{"compound": "BiSbSeTe₂", "space_group": "Cm", "system": "2D form, N = 2 layers", "method": "HSE06+D3(BJ)", "remark": "doubtful", "electron affinity [eV]": 4.38}
{"compound": "Tl₃ClBr₂ (010) surface", "space_group": "Immm", "system": "13.0 Å thick film", "method": "r2SCAN", "electron affinity [eV]": 2.48}
{"compound": "GaZn₂NO₂ (100) surface", "space_group": "Cmc2₁", "system": "9.6 Å thick film", "method": "HISS", "electron affinity [eV]": 3.05}
{"compound": "BeRb₄P₂ (112̄0) surface", "space_group": "R3̄m", "system": "14.4 Å thick film", "method": "r2SCAN", "electron affinity [eV]": 1.70}
{"compound": "SnSiO4", "space_group": "Cmmm", "system": "(010) surface, 9.7 Å film", "method": "r2SCAN", "electron affinity [eV]": 5.29}
{"compound": "Sn₂BaTe₃ (110) surface", "space_group": "Pmc2₁", "system": "4.1 Å thick film", "method": "BEEF-vdW", "electron affinity [eV]": 3.56}
{"compound": "cubic BAs", "space_group": "F-43m", "system": "(110) surface, 6.8 Å film", "method": "LAK", "electron affinity [eV]": 4.65}
{"compound": "Al₂GaP₂Sb (010) surface", "space_group": "Cm", "system": "4.0 Å thick film", "method": "HSE12s+SOC", "electron affinity [eV]": 3.56}
{"compound": "ZrTl₄Te₄ (110) surface", "space_group": "C2/m", "system": "12.1 Å thick film", "method": "HISS+SOC", "electron affinity [eV]": 3.51}
{"compound": "YLaO₃ (101̄1) surface", "space_group": "R3̄", "system": "9.8 Å thick film", "method": "HSE06", "electron affinity [eV]": 0.96}
{"compound": "V2MnBr6", "space_group": "C2/m", "system": "sheet, 1 layer", "method": "optB86b-vdW", "remark": "not the ground state", "electron affinity [eV]": 4.48}
{"compound": "CuC2NH2Br", "space_group": "P-1", "system": "sheet, 2 layers", "method": "r²SCAN+D3(BJ)", "electron affinity [eV]": 3.67}
{"compound": "SnCdPb₂Se₄ (112̄0) surface", "space_group": "R3m", "system": "4.2 Å thick film", "method": "HSE06", "electron affinity [eV]": 3.11}
{"compound": "CaAg2SnS4", "space_group": "I-42m", "system": "(100) surface, 15.3 Å film", "method": "vdW-DF2", "electron affinity [eV]": 4.86}
{"compound": "ZnSnSe₂", "space_group": "P6₃mc", "system": "2D form, N = 3 layers", "method": "LDA", "remark": "doubtful", "electron affinity [eV]": 6.24}
{"compound": "Cu2HfS2Se", "space_group": "C2/m", "system": "(001) surface, 19.9 Å film", "method": "r2SCAN", "electron affinity [eV]": 3.87}